| crystal | symmetry | system | functional | result |
|---|---|---|---|---|
| CdZnSeTe | R3m | (101̄0) plane strained biaxially by -3.6%, remaining dimensions unchanged | Stillinger-Weber (force field) | strain energy E_s 32.49 meV/atom; average in-plane stress (σ_xx + σ_yy)/2 (tensile > 0) -5.619 GPa |
| Ga₃Sb₂As | P3m1 | (0001) plane strained biaxially by +1.5%, remaining dimensions unchanged | MACE-MPA-0 (machine-learned potential) | strain energy E_s 4.640 meV/atom; average in-plane stress (σ_xx + σ_yy)/2 (tensile > 0) 1.727 GPa |
| tetragonal GeO₂ | - | biaxial ε_∥ = -1.5%, (001) plane | PET-OMAD-S (machine-learned potential) | strain energy E_s 5.071 meV/atom; average in-plane stress (σ_xx + σ_yy)/2 (tensile > 0) -5.951 GPa |
| Hg2Cd2S3Se | P3m1 | -1.5% biaxial strain in the (11-20) plane | Stillinger-Weber (force field) | strain energy E_s 4.126 meV/atom; average in-plane stress (σ_xx + σ_yy)/2 (tensile > 0) -1.736 GPa |
| GeSi3 | P-4m2 | +3% biaxial strain in the (100) plane, other dimensions held | GFN1-xTB (tight binding) | strain energy E_s 21.74 meV/atom; average in-plane stress (σ_xx + σ_yy)/2 (tensile > 0) 4.643 GPa |
| ThGeSe | I4/mmm | +1.2% uniaxial strain along [100] | PET-OMat-S (machine-learned potential) | strain energy E_s 1.469 meV/atom; uniaxial stress σ (positive in tension) 1.608 GPa |
| GeSi₇ | Pmm2 | [100], [010] shear strain component = +3% | Tersoff (force field) | strain energy E_s 2.033 meV/atom; τ 1.067 GPa |
| rock-salt TiN | Fm3̄m | -1% axial strain in the [110] direction | PET-OMAD-S (machine-learned potential) | strain energy E_s 1.114 meV/atom; uniaxial stress σ (positive in tension) -3.833 GPa |